Simulation summary

Task: estimate the r2SCAN+rVV10 result for a full inhibitor layer of FC6H4NH2 (bound by FC6H4NH2 + OH* → C6H5NF* + H2O) on a-HfO2 (6.7 OH/nm²) (lateral cell area 1.19 nm², 3.3 molecules per square nanometre) (remark: one patch of a glass that a learned potential made; some protons have moved).
Answer: fractional coverage based on van der Waals radii 0.91, diameter of the largest gap in the layer 1.5 Å and mean h_top of the molecules, measured from the surface 3.7 Å

Q: What does r2SCAN+rVV10 give for a full inhibitor layer of butanethiol (bound by BuSH → C4H9S* + ½ H2) on Ru(0001)-(1×1)-H with H in fcc sites (lateral cell area 1.57 nm², 4.4 molecules per square nanometre) (remark: some protons have moved; the full layer is unfavourable at 200 °C and 100 Pa; this layer may not form)?
A: The fractional coverage based on van der Waals radii is 0.93, the diameter of the largest gap in the layer is 1.8 Å and the mean h_top of the molecules, measured from the surface is 7.2 Å.